Simulation summary

CuSbAsTe [R-3m, #166] by r2SCAN+rVV10 → formation energy -0.03 eV per atom